{"formula": "bilayer PtSe2 (antiparallel, midway between AbC AcB and AbC BaC)", "case": "in-plane lattice strained +2% along both axes, site letters run upward, cations lowercase and anions uppercase", "xc": "r²SCAN+rVV10", "remark": "not checked against measurements", "energy relative to AbC AcB stacking [meV per unit cell]": 28.46, "interlayer spacing between the facing atomic planes [Å]": 3.044}
{"formula": "antiparallel SnSe2 homobilayer with the stacking sequence AbC CbA", "case": "in-plane lattice strained -4% along both axes, site letters run upward, cations lowercase and anions uppercase", "xc": "optB86b-vdW", "remark": "not checked against measurements; sensitive to the choice of valence shells", "energy relative to AbC AcB stacking [meV per unit cell]": 83.76, "interlayer spacing between the facing atomic planes [Å]": 3.758}